First-principles data

Task: estimate the rev-vdW-DF2 result for the reaction W(CH3)6* → W(CH3)5* + CH3* on Si-terminated tetragonal WSi2(112) (remark: this method puts whole depositions too far uphill).
Answer: ΔEr (each adsorbed species calculated separately) -2.03 eV

Q: What does ωB97M-V//r2SCAN+rVV10 give for the reaction aniline → NHPh* + H* (by N-H scission, opening one of the surface's Si-O bonds) on α-cristobalite SiO2(101) with 4.9 Cl per nm² (1.63 nm² cell) (remark: not checked against measurements)?
A: The ΔE, separated reactants → adsorbed products is 0.67 eV.

Task: estimate the RPBE//rev-vdW-DF2 result for the reaction NbCp(CO)3* → NbCp(CO)2* + CO* on Si-terminated NbSi2(10-12) (remark: this method puts whole depositions too far uphill; the surface itself rearranges).
Answer: ΔEr (each adsorbed species calculated separately) -0.55 eV

Task: estimate the rev-vdW-DF2 result for the surface step Ru(CO)4(ads) → Ru(CO)3(ads) + CO(ads) on CsCl-structured RuSi(110) with mixed Ru/Si termination (remark: this method puts whole depositions too far uphill).
Answer: ΔEr (each adsorbed species calculated separately) -0.40 eV

Q: What does r2SCAN+rVV10 give for the reaction Ru(tmm)(CO)3 → Ru(tmm)(CO)2* + CO (Ru(tmm)(CO)3 = tricarbonyl(trimethylenemethane)ruthenium) at a full inhibitor layer of pivalic acid (bound by tBuCOOH + NH2* → C5H9O2* + NH3; 3.4 per nm²), less one molecule per cell, on amorphous Si3N4 with 4.3 NH2 and 4.3 NH per nm² (1.16 nm² cell) (remark: not checked against measurements; its edge-sharing tetrahedra may be unusually reactive; one patch of a glass that a learned potential made; the slab has a lower form)?
A: The ΔE, separated reactants → adsorbed products is 1.12 eV and the ΔE_rxn (separated reactants → separated products) is 1.13 eV.

Q: What does RPBE//rev-vdW-DF2 give for the reaction SiIOC(CH3)(CHC(CH3)(O))* → SiOC(CH3)(CHC(CH3)(O))* + I* on Si-terminated PtSi(011) (axes b < a < c) (remark: not checked against measurements)?
A: The ΔEr (each adsorbed species calculated separately) is -0.08 eV.

Task: estimate the rev-vdW-DF2//r2SCAN+rVV10 result for the etch step *Hf + *OH + HCl(g) → *Hf-Cl + H2O(g) (HCl turning OH into H2O; once the site has reacted with 1 HCl) on clean monoclinic HfO2(-111) surface (in-plane supercell area: 1.31 nm2) (remark: not checked against measurements; other bonds change too).
Answer: ΔE_rxn (separated reactants → separated products) -0.12 eV, most favorable ΔEr among the sites examined, with reactants and products both at infinite separation -0.18 eV and energy to desorb the gaseous product 0.60 eV

Q: What does optB88-vdW//rev-vdW-DF2 give for SiH3SiH2SiH2* dissociation to SiH2SiH2* + SiH3* on CoSi2(111)-Si (remark: not checked against measurements; a pose with a barely broken bond is lower; a bond is so stretched that an adsorbate may be little more than its pieces)?
A: The ΔEr (each adsorbed species calculated separately) is -1.12 eV.